DFT results

BaGaSb (P3m1); HSE06; computed minimum direct band gap 0.86 eV; computed SOC-corrected band gap 0.29 eV; computed direct band gap with SOC 0.71 eV
Ca2AsPO7 (No. 8); HSE06; computed minimum direct band gap 6.45 eV; computed SOC-corrected band gap 6.22 eV
hexagonal LiZnSb (P63mc); HSE06; computed minimum direct band gap 1.06 eV; computed SOC-corrected band gap 0.81 eV; computed direct band gap with SOC 0.87 eV
chromium oxide (Cr3O5) (No. 15); HSE06; computed minimum direct band gap 0.16 eV
Mg3PN (No. 62); HSE06; computed minimum direct band gap 2.37 eV; computed SOC-corrected band gap 2.37 eV
barium silver arsenide (Ba2AgAs) (No. 225); HSE06; computed minimum direct band gap 0.83 eV; computed SOC-corrected band gap 0.49 eV
sodium chromium hafnium sulfide (NaCrHfS4) (No. 10); HSE06; computed minimum direct band gap 2.19 eV; computed SOC-corrected band gap 2.14 eV
TiGeO3 (No. 87); GW (G0W0@r²SCAN); computed minimum direct band gap 3.39 eV; Z_VBM 0.76; QP renormalization factor Z_CBM 0.75; computed SOC-corrected band gap 3.39 eV; computed direct band gap with SOC 3.39 eV
SnON (No. 12); r²SCAN+rVV10; computed minimum direct band gap 2.76 eV; computed SOC-corrected band gap 2.43 eV
Cs6CrAs4 (P63mc); r²SCAN+rVV10; computed minimum direct band gap 0.36 eV
lead cadmium tin chloride (Pb2CdSnCl8) (No. 10); r²SCAN+rVV10; computed minimum direct band gap 3.22 eV; computed SOC-corrected band gap 2.62 eV
cesium neodymium copper selenide (CsNd2CuSe4) (No. 63); HSE06 (remark: 4f levels left out); computed minimum direct band gap 1.68 eV